formula  symmetry  case  method  theoretical band-gap energy [eV]
Ga2In2P3As  R3m  +3% strain applied along the [0001] axis  r²SCAN  0.4
GeC7  P-43m  -1% biaxial strain in the (001) plane  HSEsol  3.2